DFT results

Ba2TeH2 [No. 139], (100) slab, slab thickness = 13.0 Å by HSE -> separation of the film's two opposite outermost atomic planes 10.82 Å, shortest nearest-neighbor distance 2.438 Å
CsRbHOCl [No. 8], (010) slab, slab thickness = 12.9 Å by r²SCAN -> separation of the film's two opposite outermost atomic planes 11.31 Å, shortest nearest-neighbor distance 0.963 Å
LaScAl2O6 [No. 44], (100) slab, slab thickness = 5.3 Å by GGA-PBEsol (remark: doubtful: the cells may differ in a second way, such as a distortion that only some of them made, so their differences needn't come from the stated change) -> separation of the film's two opposite outermost atomic planes 4.262 Å
TaNbCrRu [P4mm], (110) surface, 10.9 Å film by r²SCAN (remark: doubtful: the cells may be in different spin or electronic states, so their differences needn't come from the stated change) -> separation of the film's two opposite outermost atomic planes 8.864 Å, shortest nearest-neighbor distance 2.499 Å
KNaPH [P3m1], (11-20) surface, 14.9 Å film by HSE -> separation of the film's two opposite outermost atomic planes 13.45 Å, shortest nearest-neighbor distance 1.434 Å
K2NaNbSe4 [I-42m], (100) surface, 8.0 Å film by HSE (remark: doubtful: the cells may differ in a second way, such as a distortion that only some of them made, so their differences needn't come from the stated change) -> separation of the film's two opposite outermost atomic planes 6.987 Å, shortest nearest-neighbor distance 2.385 Å
CeRuSiH [No. 129], (100) slab, slab thickness = 8.3 Å by GGA-PBEsol -> separation of the film's two opposite outermost atomic planes 6.187 Å, shortest nearest-neighbor distance 2.307 Å
KSnH [No. 40], (100) slab, slab thickness = 7.0 Å by HSE -> separation of the film's two opposite outermost atomic planes 4.581 Å, shortest nearest-neighbor distance 1.792 Å